Compound & Symmetry & Case & Theory & Remark & Result \\
\hline
gas-phase silylation reaction TaBr₅ + Si₂Cl₆ → Ta(SiCl₃)Br₄ + SiBrCl₃ & - & - & transition-state theory with Eckart tunneling on ωB97M-V//ωB97X-D3(BJ) & not checked against measurements & log10 of the reaction efficiency k/k_coll at 100 °C in the high-pressure limit -31.5; log10 of the reaction efficiency k/k_coll at 200 °C in the high-pressure limit -26.2; log10 of the reaction efficiency k/k_coll at 300 °C in the high-pressure limit -22.8; log10 of the reaction efficiency k/k_coll at 400 °C in the high-pressure limit -20.4 \\
hydroxyl-terminated hexagonal La₂O₃(0001) with a surface OH density of 10.0 nm⁻² & - & Al atom (in C4H10Al; bonded to 2 C, and to 2 O of the surface) of the adsorbed product of the step O-H* + AlEt3 → O-AlEt2* + C2H6, coverage = 0.83/nm2 & PBEsol ΔSCF on r²SCAN+rVV10 geometries & not checked against measurements; one of several forms of this termination; the surface is metastable, as it has a lower form; the product may have lower forms; a little less sure, as it converged slowly & Al 2p3/2 CLS (reference: Al coordinated to 3 C in a free Et3Al molecule) -2.73 eV \\
Ni(CH₂CHCH₂)₂ (g) + 12 H₂O₂ (g) = Ni (s) + 6 CO₂ (g) + 5 H₂ (g) + 12 H₂O (g) & - & - & r²SCAN+rVV10//rev-vdW-DF2 & this method missed its lab check, putting depositions too far uphill & ΔE_elec of reaction -37.68 eV; reaction Gibbs energy at 200 °C with all gaseous species at partial pressures of 1 bar -44.65 eV; reaction Gibbs energy at 300 °C with all gaseous species at partial pressures of 1 bar -45.88 eV; reaction Gibbs energy at 400 °C with all gaseous species at partial pressures of 1 bar -47.10 eV \\
amorphous phase of In-Ga-Zn-O with 1:4:1 cation stoichiometry & - & O atom (neighbours Ga at 1.80 Å (which has 4 O), Ga at 1.85 Å (4 O), Ga at 1.93 Å (5 O)), sample 7, generated by quenching, no defect introduced & LAK ΔSCF on r²SCAN geometries & not checked against measurements; a learned potential made the glass & XPS chemical shift ΔEb of the O 1s level relative to its mean in the defect-free film 0.78 eV \\
amorphous In-Ga oxide (In:Ga = 3:1) & - & H atom (neighbours Ga at 1.57 Å (which has 3 O), In at 2.37 Å (6 O); nearest O at 2.61 and 2.71 Å) at interstitial H (charge -1; as H on metal; nearest metals Ga at 1.6 Å, In at 2.4 Å, In at 3.1 Å, In at 3.3 Å and Ga at 3.6 Å) & LAK on r²SCAN geometries & such values missed their lab check, which had only other elements; a learned potential made the glass; usually not the lowest form at this charge; includes a lasting rearrangement of the glass & C_Q (e²qQ/h) of ²H 0.075 MHz; asymmetry parameter of the nuclear quadrupole interaction 0.12 \\
the reaction PtF6* → PtF5* + F* on Si-terminated PtSi(011) (axes b < a < c) precovered with 17.7 Pt per nm² & - & 1.58 nm² cell & harmonic transition-state theory on r²SCAN+rVV10//rev-vdW-DF2 & the same calculation in rev-vdW-DF2 missed its lab check on clean surfaces' barriers; may be too fast, as any rise to the separated fragments isn't counted & log10 of the forward rate constant in s⁻¹ at 200 °C 2.9; log10 of the forward rate constant in s⁻¹ at 300 °C 4.6; log10 of the forward rate constant in s⁻¹ at 400 °C 5.8; log10 γ at 300 °C, γ = reaction probability per gas-surface collision 0.0 \\
Al(C2H5)2(dmap) adsorbed on Al/Cu-terminated η2-CuAl(001) (axes b < c < a) & - & dmap: 1-dimethylamino-2-propoxide & optB88-vdW//rev-vdW-DF2 & the same calculation in rev-vdW-DF2 missed its lab check on binding energies & free energy of adsorption with harmonic vibrational contributions at 200 °C and 10 Pa -0.72 eV; free energy of adsorption with harmonic vibrational contributions at 300 °C and 10 Pa -0.41 eV; free energy of adsorption with harmonic vibrational contributions at 400 °C and 10 Pa -0.11 eV \\
bare a-Al₂O₃ & - & surface Al atom (bonded to 3 O, and to Cl of the adsorbate; 0.2 Å below the adsorbate-free surface's top heavy atom) beside intact adsorbed BCl3, coverage = 0.90/nm2 & HSE06 ΔSCF on r²SCAN+rVV10 geometries & its lab check passed, but had no case like this; one small patch, and a learned potential made the glass; its calibration, in a metal, may not carry over; at best metastable, as a reacted form is lower; a bond of the surface opens & Al 2p3/2 BE (vs. E_vac of the adsorbate-free surface, one-point calibration to experiment) 79.45 eV \\
interstitial H near the interface of non-crystalline SiO₂ on β-Ga₂O₃(2̄01) & - & 5.2 Å into the β-Ga2O3 from interface 1, bonded to 1 O at charge +1, bonded to 1 Ga at charge -1 & HSE & one site in one model; a metastable level; the H stays a proton, with its electrons on the stack's own atoms; this method missed its lab check; includes rebonding & vertical level above valence band of β-Ga2O3 (charge -1 to 0) 0.92 eV; Franck-Condon relaxation energy in charge state 0 after the vertical transition from -1 2.21 eV; total mass-weighted displacement, 0/-1 3.7 amu^½ Å \\
adsorbed WF₆ on bare amorphous HfO₂ & - & coverage 0.84 per nm², reacted: split into WF5 (on Hf and O) and F (on Hf), 1 W-F bond opened & HSE06-D3//r²SCAN+rVV10 & not checked against measurements; one small patch, and a learned potential made the glass; other products may be lower & energy of reactive adsorption from the gas phase, negative for exothermic adsorption -3.30 eV \\
Q³ α-cristobalite SiO₂(101) surface (4.9 SiOH nm⁻²) & - & band of the Mo-Cl stretch of Cl bonded to Mo (mixed with the skeletal bend at Mo bonded to three Cl and two O; one mode per cell) at the reacting site before the step O-MoOCl3* + H2S → O-MoOCl2(SH)* + HCl (earlier: MoOCl4 binds at O-H and loses Cl as HCl), cell covering 1.6 square nanometres & r²SCAN+rVV10 & less sure, as it couples to atoms that were held & contribution of the assigned motion to the band 46 % \\
β-Si₃N₄(0001) slab terminated by 6.0 NH₂ and 6.0 NH per square nanometer of surface & - & N atom (in a molecule with no bond to the surface; bonded to 2 C and Ta; N-C 1.45 to 1.46 Å, N-Ta 1.98 Å) of intact adsorbed Ta(NMe2)5, coverage = 0.67/nm2 & PBEsol ΔSCF on r²SCAN+rVV10 geometries & not checked against measurements & core-level N 1s binding-energy shift (relative to N bonded to 2 C and Ta in gaseous Ta(NMe2)5, 1.45, 1.45 and 1.98 Å from its heavy neighbours) -0.99 eV \\
wurtzite aluminum nitride & P6₃mc & defect pair of Al-site Ti and N-site C (Ti_Al–C_N), charge 0, atom: C with 1 Ti at 1.90 Å and 3 Al at 1.94 Å, part of the defect & HSE06 ΔSCF on r²SCAN geometries & such values missed their lab check & C 1s BE shift referenced to the carbon-on-nitrogen defect with charge -1 1.29 eV \\
gas-phase reaction Hf(MeCp)2(CH3)2 + Si(NH2)4 → Hf(MeCp)(CH3)2(NH2) + Si(NH2)3(cyclo[C(CH3)CHCHCHCH]) & - & second reactant: a molecular model of an amino group; surface modeled: silicon nitride & r²SCAN-D4//ωB97X-D3(BJ) & not checked against measurements; another of the model's groups binds in the highest saddle, which may lie too low & activation enthalpy ΔH‡ at 298 K for the singlet pathway from isolated reactants 165.9 kJ/mol \\
titanium dioxide & I4₁/amd & anatase, pulled along [100] with all other stresses relaxed to zero & r²SCAN & past the first instability in r2SCAN & Cauchy stress at 20% tensile strain 25.3 GPa; Cauchy stress at 22.5% tensile strain 25.4 GPa; Cauchy stress at 25% tensile strain 25.2 GPa; Cauchy stress at 27.5% tensile strain 24.7 GPa \\
trigonal Te & P3121 & interstitial Ag, with the pure elements as reservoirs & rev-vdW-DF2 with HSE06 band edges & an unsure finite-size correction; a lower state may be missing; not checked against measurements & formation energy (EF = Eg/2) 0.74 eV; stable charge state q at midgap EF 1 e \\